Simulation summary

Q: What does r2SCAN give for N on O's site in amorphous Al3O3N (mean over sites, Fermi level at the valence band's top, against N2 molecules and O2 molecules) (remark: the same calculation in HSE06 failed its lab check in oxides; a learned potential made the glass)?
A: The defect formation energy E_f in the 0 charge state is 5.16 eV and the defect formation energy E_f in the -1 charge state is 6.14 eV.